Simulation summary

Calculations on CH₃CH₂OH* → CH₂CH₂OH* + H* on Ru(0001) precovered with 2.9 CH₂CHCH₂/nm² (slab area 1.02 × 10⁻¹⁴ cm² per cell) with optB88-vdW//rev-vdW-DF2 (remark: the same calculation in rev-vdW-DF2 missed its lab check on clean surfaces' barriers; it binds differently on the clean surface) yield an energy of the transition state less that on the clean surface, both relative to the gas of 0.44 eV.

Calculations on Si₂Cl₆(ads) → SiCl₂SiCl₃(ads) + Cl(ads) on MoSi₂(112) (tetragonal, Si termination, Br precoverage 4.8 nm⁻²) (slab area 1.24 × 10⁻¹⁴ cm² per cell) with RPBE//rev-vdW-DF2 (remark: the surface itself rearranges; the layer rearranges into a higher form than its reference, and a lower one may exist; the saddle is mainly another motion than the bond's breaking; the clean surface's value is doubtful) yield an energy of the transition state less that on the clean surface, both relative to the gas of 2.37 eV.

Calculations on the reaction Ru(dmbd)(CO)3* → Ru(CO)3* + dmbd* on Al-terminated RuAl(100) precovered with 16.1 H per nm² (1.61 nm² cell, dmbd: 2,3-dimethylbutadiene) with RPBE//rev-vdW-DF2 (remark: DFT didn't follow the whole path; the clean surface's value is doubtful; it binds differently on the clean surface) yield an energy of the transition state less that on the clean surface, both relative to the gas of -0.46 eV.

With r2SCAN+rVV10//rev-vdW-DF2, we obtain for Cl elimination from adsorbed SiCl₄ to adsorbed SiCl₃ on Si-terminated PtSi(011) (lattice axes b < a < c) carrying 17.7 Pt/nm² (slab area 1.58 × 10⁻¹⁴ cm² per cell) (remark: the same calculation in rev-vdW-DF2 missed its lab check on clean surfaces' barriers; the saddle is mainly another motion than the bond's breaking; it binds differently on the clean surface) an energy of the transition state less that on the clean surface, both relative to the gas of -0.70 eV.

Calculations on the surface reaction SiH₃Cl* → SiH₃* + Cl* on the silicon-terminated (111) face of C54-phase TiSi₂ at an initial C₆H₆ coverage of 1.7 per nm² (slab area 1.82 × 10⁻¹⁴ cm² per cell) with rev-vdW-DF2 (remark: this method missed its lab check on clean surfaces' barriers; only an estimate, as no saddle converged; the clean surface's value is doubtful; the clean surface's cell may differ in width) yield an energy of the transition state less that on the clean surface, both relative to the gas of -0.31 eV.

With optB88-vdW//rev-vdW-DF2, we obtain for the reaction chd* → cyclo[CH2CHCHCHCHCH]* + H* on Ir(111) precovered with 1.9 (MeCp) per nm² (1.61 nm² cell, chd: 1,3-cyclohexadiene) (remark: the same calculation in rev-vdW-DF2 missed its lab check on clean surfaces' barriers; the clean surface's cell may differ in width) an energy of the transition state less that on the clean surface, both relative to the gas of 0.48 eV.

Calculations on the reaction Sc(MeCp)3* → Sc(cyclo[C(CH2)CHCHCHCH])(MeCp)2* + H* on Al/Sc-terminated Al3Sc(111) precovered with 6.9 H per nm² (slab area 2.03 × 10⁻¹⁴ cm² per cell) with r2SCAN+rVV10//rev-vdW-DF2 (remark: the same calculation in rev-vdW-DF2 missed its lab check on clean surfaces' barriers; the barrier may be too high, as the path starts above the reactants' lowest state; the search may have missed a lower arrangement of the layer) yield an energy of the transition state less that on the clean surface, both relative to the gas of 0.62 eV.

With rev-vdW-DF2, we obtain for the dissociation of adsorbed MoOCl₄ into adsorbed MoCl₄ and O on Si-precovered Mo(321) (5.4 Si atoms per nm²) (slab area 1.11 × 10⁻¹⁴ cm² per cell) (remark: this method missed its lab check on clean surfaces' barriers; the barrier may be too high, as the path starts above the reactants' lowest state; the clean surface's value is doubtful; further bonds break past the saddle) an energy of the transition state less that on the clean surface, both relative to the gas of 2.69 eV.

With RPBE//rev-vdW-DF2, we obtain for SiH₂I₂* → SiHI₂* + H* on the Si-terminated NiSi₂(111) surface with 1.7 PF₃/nm² preadsorbed (slab area 1.15 × 10⁻¹⁴ cm² per cell) (remark: it binds differently on the clean surface) an energy of the transition state less that on the clean surface, both relative to the gas of -0.05 eV.

Calculations on the reaction Rh(C2H4)2(acac)* + O* → Rh(C2H4)2* + CH3C(O)2CHC(CH3)O* on Rh(211) precovered with 7.9 O per nm² (1.78 nm² cell, acac: acetylacetonate) with optB88-vdW//rev-vdW-DF2 (remark: the same calculation in rev-vdW-DF2 missed its lab check on clean surfaces' barriers; the barrier may be too high, as the path starts above the reactants' lowest state; only an estimate, as no saddle converged; it binds differently on the clean surface; the clean surface's cell may differ in width; the clean surface's value is doubtful) yield an energy of the transition state less that on the clean surface, both relative to the gas of 3.91 eV.

With r2SCAN+rVV10//rev-vdW-DF2, we obtain for SiCl₃OH* → SiCl₃* + OH* on tetragonal WSi₂(112) (Si-terminated) with 12.9 O/nm² preadsorbed (slab area 1.24 × 10⁻¹⁴ cm² per cell) (remark: the same calculation in rev-vdW-DF2 missed its lab check on clean surfaces' barriers; the surface itself rearranges; may include a further rebuilding of the surface; only an estimate, as no saddle converged; it binds differently on the clean surface; the clean surface's value is doubtful) an energy of the transition state less that on the clean surface, both relative to the gas of 0.53 eV.

With RPBE//rev-vdW-DF2, we obtain for the reaction Al(CH3)2Cl* → Al(CH3)2* + Cl* on Al/Co-terminated CoAl(110) precovered with 6.6 CH3 per nm² (0.91 nm² cell) (remark: the barrier may be too high, as the path starts above the reactants' lowest state; the saddle has no imaginary mode on a rigid slab; the layer rearranges into a higher form than its reference, and a lower one may exist; the clean surface's value is doubtful) an energy of the transition state less that on the clean surface, both relative to the gas of 2.58 eV.